When Sc5Tl2O2 (P4/mmm) is calculated with the Boltzmann equation for a metal (r2SCAN, scaled by Ziman's formula, with PBEsol's spin-orbit correction), the phonon-limited resistivity at 77 K by Ziman's formula in r2SCAN, with any correction for spin-orbit coupling is 5.12 μΩ cm. We ran HSE on Te8S (C2, monoclinic) and found that its formation energy is 0.02 eV/atom. We ran r2SCAN+rVV10 on Th2SBr2 (R-3m, rhombohedral) and found that its ratio of the second-greatest to the greatest of the three principal plasma energies is 1, its share of sunlight that a flat surface absorbs is 51 %, its transmittance of daylight through a film 10 nm thick is 58 %, its plasmonic quality −ε1/ε2 at 633 nm is 0.15, its reflectance at 633 nm is 49 % and its contrast of the reflectance between polarisations at 633 nm is 2 points. We ran r2SCAN+U on BeAl2TiO6 (Pnma) and found that its density is 3.91 g/cm³ and its energy above competing phases is -7 meV/atom. When ordered Na0.125Li0.875Mg0.5Cd0.5Bi (I-4m2, tetragonal) is calculated with r2SCAN+rVV10, the formation energy is -0.41 eV/atom. When CdBe5Se6 (cadmium beryllium selenide) (P-4m2, tetragonal) (carriers: holes) is calculated with PBEsol, with the gap widened to HSE06's, the electronic permittivity with the gap widened to HSE06's is 5.7 and the static permittivity with the gap widened to HSE06's is 8.0. When Sr3SnI2 (Fddd) is calculated with r2SCAN+rVV10, the net magnetic moment is 0.00 μB/atom. We ran HSE on PbThMo10Re2Se4S12 (P-1, triclinic) (temperature: 300) and found that its lattice thermal conductivity in its best direction at 300 K by the Boltzmann equation in HSE06 is 1.65 W/(m K), its mean lattice thermal conductivity with one isotope of each element at 300 K by the Boltzmann equation in HSE06 is 1.30 W/(m K), its share of the heat-carrying phonons' scattering that is by four-phonon collisions at 300 K by the Boltzmann equation in HSE06 is 7.6 %, its free path beyond which half of the heat is carried at 300 K by the Boltzmann equation in HSE06 is 14.1 nm, its lattice thermal conductivity along a at 300 K by the Boltzmann equation in HSE06 is 1.43 W/(m K) and its lattice thermal conductivity along b at 300 K by the Boltzmann equation in HSE06 is 1.44 W/(m K). We ran r²SCAN on MgAlRhO4 (magnesium aluminum rhodium oxide) (Imma, orthorhombic) and found that its formation energy is -2.39 eV/atom. When ZnMnS2 (I-42d) is calculated with r²SCAN, the shear modulus is 25 GPa and the Young's modulus is 67 GPa. In experiments on InN (P63mc), the thermal conductivity is 1.2 W/(cm K), or 120 W/(m K). We ran Boltzmann equation in PET-MAD, on a structure that the potential relaxed and DFT didn't on InN (indium mononitride) (temperature: 300) (remark: without scattering by electrons) and found that its lattice thermal conductivity along b at 300 K by the Boltzmann equation in a learned potential is 103.44 W/(m K) and its lattice thermal conductivity along c at 300 K by the Boltzmann equation in a learned potential is 123.67 W/(m K). When ordered K2AgIn0.25Al0.75As2 (Pccm, orthorhombic) is calculated with r2SCAN+rVV10, the shear modulus is 18 GPa and the Young's modulus is 45 GPa. When MoO3 (molybdic anhydride) (P-62m, hexagonal) (gap: G0W0) is calculated with derived from HSE06, and from the Bethe-Salpeter equation (on r2SCAN's bands, from G0W0's gap), with any spin-orbit correction, the photon energy of the first bright exciton, with its try's spin-orbit shift is 3.47 eV. When ordered CdSe0.5S0.5 (Pna2_1, orthorhombic) is calculated with HSE, the calculated least direct gap is 1.89 eV. We ran ensemble Monte Carlo (on r2SCAN's valleys corrected by HSE06) on Hg2GaTe3I (Cm, monoclinic) (bands: hse06, direction: fastest, kelvin: 300, field: 100, length: 50) and found that its electron mobility along the field by Monte Carlo is 780 cm²/(V s). We ran r2SCAN, from the Fermi surface on HgIn3C2 (mercury indium carbide) (Pmma, orthorhombic) and found that its mean plasma frequency is 5.32 eV. We ran r2SCAN+rVV10 on In5AsSe6 (C2, monoclinic) and found that its net magnetic moment is 0.00 μB/atom. We ran r2SCAN+rVV10 on LiWAs (F-43m) and found that its bulk modulus is 118 GPa. When the (11-20) surface of 1T-GeTe2 (P-3m1) is calculated with r2SCAN+D4, the surface energy is 0.07 J/m2. We ran r2SCAN+rVV10 on Rb10Ag3O4 (rubidium silver oxide) (R-3m, rhombohedral) and found that its bulk modulus is 21 GPa. We ran r²SCAN on TiWN3 (titanium tungsten nitride) (Imm2, orthorhombic) and found that its root-mean-square Fermi velocity is 4.83 10⁵ m/s, its plasma frequency along a is 4.90 eV, its plasma frequency along b is 3.97 eV and its plasma frequency along c is 2.32 eV. We ran r²SCAN on the (103) facet of Hf-Nb-Cu compound HfNb2Cu (P4/nmm, tetragonal) and found that its surface energy is 2.14 J/m2. We ran r²SCAN on the (110) facet of Ti-Zn-In compound TiZn2In (P4/mmm, tetragonal) and found that its work function is 4.21 eV. When BaBe8As2P4 (I-4m2, tetragonal) is calculated with Boltzmann equation in r2SCAN+rVV10, the share of the lattice thermal conductivity that is tunnelling between modes at 300 K by the Boltzmann equation in r2SCAN is 4.66 % and the mean width of the phonons, as a share of their frequency, in r2SCAN with dispersion forces at 300 K is 1.3 %. When Cs3BaBi4O12 (cesium barium bismuth oxide) (Im-3m, cubic) is calculated with r2SCAN+rVV10, the shear modulus is 86 GPa and the Young's modulus is 206 GPa. When Ni3ZnAlGe5 (nickel zinc aluminum germanide) (Immm, orthorhombic) is calculated with r²SCAN, the volume is 14.8 Å³/atom. We ran a photodiode's simulation (drift-diffusion, with HSE06's gap and carriers and r2SCAN+rVV10's spectrum) on chalcopyrite cadmium silicon diarsenide (I-42d, tetragonal) (wavelength: 850, thickness: 800, diameter: 10, bias: 2.8, gap: HSE06, bands: hse06) and found that its quantum efficiency at 850 nm is 0.00 % and its bandwidth-efficiency product is 0.00 GHz. We ran HSE on orthorhombic zinc tantalate and found that its lattice thermal conductivity in its best direction at 300 K by the Boltzmann equation in HSE06 is 3.91 W/(m K). When Na2Pd3B (P6/mmm) is calculated with LDA, the formation energy is -0.19 eV/atom. We ran r²SCAN on the Co-Sn compound CoSn (P6/mmm, hexagonal) and found that its shear modulus is 65 GPa and its Young's modulus is 163 GPa. When Mg6As3P (P42/nmc) is calculated with r2SCAN+rVV10, the volume is 23.1 Å³/atom. When CuZn10Mn13Te24 (copper zinc manganese telluride) (C222, orthorhombic) is calculated with r2SCAN+rVV10, Reuss's bound at 300 K, the Reuss bulk modulus at 300 K by r2SCAN is 45.8 GPa.